First-principles data

compound	case	functional	remark	result
the reaction Ru(CH2CHCHCH2)(PhEt)* → Ru(PhEt)* + CH2CHCHCH2* on Ru(0001)	PhEt: ethylbenzene	harmonic transition-state theory on optB88-vdW//rev-vdW-DF2	the same calculation in rev-vdW-DF2 missed its lab check on barriers; a bond is so stretched that an adsorbate may be little more than its pieces; DFT didn't follow the whole path	log10(k_1/s⁻¹), forward step, T = 200 °C 4.7; log10(k_1/s⁻¹), forward step, T = 300 °C 5.9; log10(k_1/s⁻¹), forward step, T = 400 °C 6.8
AlH(CH3)2I* → AlH(CH3)2* + I* on Al/Cu-terminated η2-CuAl(001) (axes b < c < a)	-	harmonic transition-state theory on rev-vdW-DF2	this method missed its lab check on barriers	log10(k_1/s⁻¹), forward step, T = 200 °C 8.2; log10(k_1/s⁻¹), forward step, T = 300 °C 8.9; log10(k_1/s⁻¹), forward step, T = 400 °C 9.4; log10 k_b (s⁻¹ per site, unit coverages) at 300 °C 7.7
reaction AlH2(Me-amd)* → AlH2* + Me-amd* on Al-terminated Ni2Al3(10-11)	Me-amd: N,N'-dimethylacetamidinate	harmonic transition-state theory on optB88-vdW//rev-vdW-DF2	the same calculation in rev-vdW-DF2 missed its lab check on barriers; the barrier may be far too high, as the path may not begin at the reactant's lowest pose; no saddle, as the path falls straight to the products	log10(k_1/s⁻¹), forward step, T = 200 °C 6.8; log10(k_1/s⁻¹), forward step, T = 300 °C 8.1; log10(k_1/s⁻¹), forward step, T = 400 °C 9.0; log10 k_b (s⁻¹ per site, unit coverages) at 300 °C 8.1; log10 of the reactive sticking coefficient at 300 °C 0.0
decomposition of CH3NH* to CH3* + NH* on D0₂₃-structured (I4/mmm) ZrAl3(110) with Al termination	-	harmonic transition-state theory on r2SCAN+rVV10//rev-vdW-DF2	the same calculation in rev-vdW-DF2 missed its lab check on barriers	log10(k_1/s⁻¹), forward step, T = 200 °C -9.2; log10(k_1/s⁻¹), forward step, T = 300 °C -5.1; log10(k_1/s⁻¹), forward step, T = 400 °C -2.3; log10 k_b (s⁻¹ per site, unit coverages) at 300 °C -8.6
surface reaction BH3* → BH2* + H* over Rh(111) at a Me-amd coverage of 2.5 per nm²	1.57 nm² cell, Me-amd: N,N'-dimethylacetamidinate	harmonic transition-state theory on r2SCAN+rVV10//rev-vdW-DF2	the same calculation in rev-vdW-DF2 missed its lab check on clean surfaces' barriers; the slab's lower magnetic state isn't used	log10(k_1/s⁻¹), forward step, T = 200 °C 12.4; log10(k_1/s⁻¹), forward step, T = 300 °C 12.6; log10(k_1/s⁻¹), forward step, T = 400 °C 12.8; log10 k_b (s⁻¹ per site, unit coverages) at 300 °C 10.7
reaction Mo(CH2CHCH2)Cp(CO)2* → Mo(cyclo[CCHCHCHCH])(CH2CHCH2)(CO)2* + H* on Mo(321) precovered with 10.8 O per nm²	1.67 nm² of surface per periodic cell	harmonic transition-state theory on optB88-vdW//rev-vdW-DF2	the same calculation in rev-vdW-DF2 missed its lab check on clean surfaces' barriers; an adsorbed state may be short-lived; it may split as it lands; the barrier may be far too high, as the path may not begin at the reactant's lowest pose; may be too fast, as any rise to the separated fragments isn't counted	log10(k_1/s⁻¹), forward step, T = 200 °C 0.7; log10(k_1/s⁻¹), forward step, T = 300 °C 2.3; log10(k_1/s⁻¹), forward step, T = 400 °C 3.5
reaction Ti(N(CH3)2)2Cl2* → Ti(N(CH3)2)2Cl* + Cl* on Al-terminated γ-TiAl(110) precovered with 17.5 Al per nm²	1.37 nm² of surface per periodic cell	harmonic transition-state theory on RPBE//rev-vdW-DF2	may be too fast, as any rise to the separated fragments isn't counted; the reactant is unbound in this method, so this means little	log10(k_1/s⁻¹), forward step, T = 200 °C 12.2; log10(k_1/s⁻¹), forward step, T = 300 °C 12.4; log10(k_1/s⁻¹), forward step, T = 400 °C 12.6
WO(C6H6)(ads) → W(C6H6)(ads) + O(ads) on the W(110) surface	-	harmonic transition-state theory on r2SCAN+rVV10//rev-vdW-DF2	the same calculation in rev-vdW-DF2 missed its lab check on barriers; an adsorbate's ring lies on the surface, and has nearly left its metal; the barrier may be far too high, as the path may not begin at the reactant's lowest pose	log10(k_1/s⁻¹), forward step, T = 200 °C 1.7; log10(k_1/s⁻¹), forward step, T = 300 °C 3.7; log10(k_1/s⁻¹), forward step, T = 400 °C 5.1; log10 k_b (s⁻¹ per site, unit coverages) at 300 °C 3.3
dissociation of adsorbed cyclo[C(CH3)(SiCl)CHCHCHCH] into adsorbed MeCp and adsorbed SiCl on Si-terminated ZrSi2(021), with axes c < a < b	-	harmonic transition-state theory on optB88-vdW//rev-vdW-DF2	the same calculation in rev-vdW-DF2 missed its lab check on barriers	log10(k_1/s⁻¹), forward step, T = 200 °C 11.2; log10(k_1/s⁻¹), forward step, T = 300 °C 11.6; log10(k_1/s⁻¹), forward step, T = 400 °C 11.8; log10 k_b (s⁻¹ per site, unit coverages) at 300 °C 3.8
reaction Ru(C6H6)(chd)* → Ru(cyclo[CH2CHCHCHCHCH])(C6H6)* + H* on Al-terminated RuAl(100) precovered with 14.9 Al per nm²	1.61 nm² cell, chd: 1,3-cyclohexadiene	harmonic transition-state theory on optB88-vdW//rev-vdW-DF2	the same calculation in rev-vdW-DF2 missed its lab check on clean surfaces' barriers; the barrier may be too high, as the path starts above the reactants' lowest state; the layer is metastable; the barrier may be too low, as DFT didn't follow the whole path; may be too fast, as any rise to the separated fragments isn't counted	log10(k_1/s⁻¹), forward step, T = 200 °C 3.3; log10(k_1/s⁻¹), forward step, T = 300 °C 4.7; log10(k_1/s⁻¹), forward step, T = 400 °C 5.7; log10 of the reactive sticking coefficient at 300 °C -4.3
the reaction CH2C* → CHC* + H* on Al-terminated Al3Ti(110) precovered with 10.7 C per nm²	1.4 nm² cell	harmonic transition-state theory on rev-vdW-DF2	this method missed its lab check on clean surfaces' barriers; the surface itself rearranges; the layer rearranges into a lower form than its reference; the layer has a lower arrangement that the search missed; counts from the reactant's rearranged layer; may include a further rebuilding of the surface	log10(k_1/s⁻¹), forward step, T = 200 °C 7.5; log10(k_1/s⁻¹), forward step, T = 300 °C 8.5; log10(k_1/s⁻¹), forward step, T = 400 °C 9.2
dissociation of adsorbed SiClI2 into SiClI* and I* on Si-terminated Mo5Si3(110)	-	harmonic transition-state theory on RPBE//rev-vdW-DF2	further bonds break past the saddle	log10(k_1/s⁻¹), forward step, T = 200 °C 11.4; log10(k_1/s⁻¹), forward step, T = 300 °C 11.7; log10(k_1/s⁻¹), forward step, T = 400 °C 11.8; log10 k_b (s⁻¹ per site, unit coverages) at 300 °C -0.3